GGA-PBEsol predicts that GeSnSi₄N₈ [Pm, No. 6] has an energy relative to the composition-weighted average of GeSi₅N₈ and GeSn₅N₈ in their Pm forms of 62.02 meV atom⁻¹.